Simulation summary

HSE06 run on ZnGa2GeN4 (space group I-42m) finished: p-type Fermi surface complexity factor calculated with the HSE06 hybrid functional = 1.6, smallest eigenvalue of the HSE06 hole effective mass tensor = 0.78 m0, largest eigenvalue of the HSE06 hole effective mass tensor = 1.00 m0, smallest HSE06-calculated vertical energy distance from the hole band to the next band near the VB edge = 0.01 eV, assured hole complexity factor calculated with the HSE06 hybrid functional = 1.6, assured m*_DOS,h (HSE06) = 1.27 m0
r2SCAN run on Li2Cu3Si (space group R-3m) finished: net magnetization = 0.0 Bohr magnetons per atom
r2SCAN run on orthorhombic perovskite LaGaO3, neutral vacancy on the oxygen sublattice (V_O), O-rich finished: E_form = 5.7 eV
r²SCAN+rVV10 run on Ga2GeO5 (110) surface (space group Pnnm) finished: electron affinity χ from a semilocal functional = 6.07 eV, VBM depth below vacuum (semi-local functional) = 9.34 eV
r2SCAN run on Cu2HgSiS4 (space group Pmn21) finished: ion-clamped dielectric constant (r²SCAN) = 8.06
r²SCAN+rVV10 run on NaBiTe2 (space group R-3m), (10-11) surface finished: specific surface energy = 0.5 J m-2
r2SCAN run on Sc2Co3Ir (space group P63/mmc), (10-11) surface finished: WF = 3.4 eV
r²SCAN+rVV10 run on SrCd3O4 (space group Pm-3m) finished: net magnetization = 0.0 Bohr magnetons per atom